DFT results

- ordered MoSn15Ge7.5Si7.5Bi (space group P1, No. 1): r2SCAN meta-GGA shear modulus μ 24 GPa, tensile modulus 64 GPa
- MoSn7Ag16Se8S15Cl (space group P1, No. 1): r²SCAN+rVV10 mass density 5.30 g/cm3, energy above the convex hull of competing phases 97 meV per atom, E_coh 3.40 eV atom⁻¹